Computed values

Crystal & Case & Functional & Remark & ¹⁷O quadrupole coupling C_Q (eQV_zz/h) [MHz] \\
\hline
non-crystalline InGaZnO4 formed by cooling at 270 kelvin per picosecond & O atom (bonded to 1 In and 2 Ga at 1.87 to 2.13 Å), defect-free, quenched sample 3 & r2SCAN with semicore states & such values missed their lab check; a learned potential made the glass & 3.86 \\